{"compound": "matlockite-type SrFCl", "space_group": "No. 129", "method": "vdW-DF2", "remark": "without LO-TO splitting", "highest zone-center phonon [cm⁻¹]": 305}
{"compound": "InSc4LaN6", "space_group": "No. 12", "method": "PET-OMAD-S (machine-learned potential)", "remark": "without LO-TO splitting", "highest zone-center phonon [cm⁻¹]": 604}
{"compound": "WMoO4", "space_group": "P-421m", "method": "MACE-MPA-0 (machine-learned potential)", "remark": "doubtful: it relaxed to a cell whose proportions differ from the given one's by over 8%; without LO-TO splitting", "highest zone-center phonon [cm⁻¹]": 654}
{"compound": "In3GaSe4", "space_group": "P3m1", "system": "-1% uniaxial strain along [0001]", "method": "PET-OMAD-S+D3(BJ) (machine-learned potential)", "remark": "without LO-TO splitting", "highest zone-center phonon [cm⁻¹]": 262}
{"compound": "SnLi2Mg", "space_group": "No. 225", "method": "PBE", "remark": "without LO-TO splitting", "highest zone-center phonon [cm⁻¹]": 330}
{"compound": "ScLiS2", "space_group": "No. 166", "system": "-2% equibiaxial strain in (0001)", "method": "PBE", "remark": "without LO-TO splitting", "highest zone-center phonon [cm⁻¹]": 380}
{"compound": "Ga2TeSe", "space_group": "No. 187", "system": "P = 4 GPa", "method": "MACE-MPA-0+D3(BJ) (machine-learned potential)", "remark": "without LO-TO splitting", "highest zone-center phonon [cm⁻¹]": 298}
{"compound": "Ti2SrCaO6", "space_group": "No. 225", "method": "MACE-MPA-0+D3(BJ) (machine-learned potential)", "remark": "without LO-TO splitting", "highest zone-center phonon [cm⁻¹]": 868}